DFT results

compound	space group	system	lab value	functional	remark	result
Ba2SiTe4	P2_1/m	-	-	HSE06	-	N_v*K* for holes (HSE06) 1.5; hole mass m_h along the lowest-mass direction with the HSE06 hybrid functional 0.20 m₀; largest eigenvalue of the HSE06 hole effective mass tensor 1.74 m₀; minimum same-k energy spacing between the topmost valence band and the next near the valence band maximum in HSE06 0.34 eV; assured valence-band Fermi surface complexity factor N_v*K* from HSE06 1.5; assured hole DOS mass m_dh calculated with the HSE06 hybrid functional 0.60 m₀
PdTl2As	R3m	-	-	r2SCAN+rVV10	-	E_f -0.16 eV/atom
NaGaTe2	I4/mcm	-	-	derived from HSE06, and from the study of doping limits (r2SCAN+rVV10, against HSE06's band edges)	-	width of the Fermi-level window between the doping limits 1.28 eV
CsZn4As3 (001)	P4/mmm	-	-	r2SCAN	-	ionization potential (IP) 1.37 eV
Mn2Al5	P6_3/mmc	-	-	r2SCAN	-	cell volume per atom 14.6 Å^3/atom
BeHgGe2P4 (101)	I-4	-	-	r2SCAN	may be polar	surface formation energy 0.92 J/m2
HfSi6Te8	R-3	-	-	r2SCAN+rVV10	-	cell volume per atom 30.3 Å^3/atom
lanthanum orthoantimonate	P2_1/c	-	-	r2SCAN	-	ρ 6.06 g/cc; E_hull (compound itself excluded from the hull) -43 meV/atom; cohesive energy of the solid 5.55 eV/atom
SrEu2Zn (001)	P4/mmm	-	-	RPBE	on the Sr side of (001), next to Eu, Sr and Zn	final-state energy E_FS for N2 dissociation (adjacent fragments, RPBE) -2.66 eV
Y3CuO6	P-1	-	-	r2SCAN+U (on a learned potential's structures, which DFT didn't relax again where its forces were small, with any size correction from that potential's own relaxations)	here with no correction for the supercell's size	E_m (O vacancy, 3D) 1.59 eV
La2HgSb4	P-4m2	-	-	r2SCAN+rVV10	-	elastic shear modulus 27 GPa; Young's modulus (Y) 70 GPa
Mg26SnSe27	Fm-3m	-	-	B3LYP	-	cell volume per atom 21.4 Å^3/atom
Ti2ZnN	Cmcm	(010) surface	-	the study of adsorption in the RPA (on RPBE's orbitals and structures)	-	RPA energy of atop CO relative to its most stable non-atop site 0.17 eV
Ga16Ge32Sb16Cl	P2	NM calculation	-	r2SCAN+rVV10	-	E_f 0.03 eV/atom
MgCu2Ga3	Immm	-	-	r2SCAN	-	mean formation energy of a set of vacancies 0.67 eV
Hf6N	P-31m	-	-	r2SCAN+rVV10	-	calculated bandgap energy 0.00 eV
wurtz-stannite AgCd2GaS4	-	-	-	the Wannier-Mott model (on r2SCAN's masses and permittivity)	-	Wannier-Mott exciton binding energy 0.053 eV; Wannier exciton Bohr radius a_X 23.8 Å
Mg2NiO3	C2/m	-	-	r2SCAN+U	-	E_f -2.45 eV/atom
TmBiPo3	R-3m	NM calculation	-	r2SCAN+rVV10	-	cell volume per atom 36.6 Å^3/atom
As4SeS2	R-3m	-	-	r2SCAN+D4	-	E_f -0.03 eV/atom
4H-BaMnO3	P63/mmc	(10-12) surface	-	r2SCAN+U	-	surface formation energy 1.16 J/m2
diopside (CaMgSi2O6)	C2/c	-	formation enthalpy = -3200.6 kJ/mol (diopside, 298 K, assessed for consistency with phase equilibria)	HSE06	-	E_f -3.04 eV/atom
CuHg2AlSe4	I-4	V_Cu^×	-	r2SCAN	-	change in total supercell magnetisation on introducing a vacancy 0.00 μB
TiSn2O6	P42/mnm	-	-	an optimally tuned hybrid with spin-orbit coupling	-	calculated bandgap energy 4.01 eV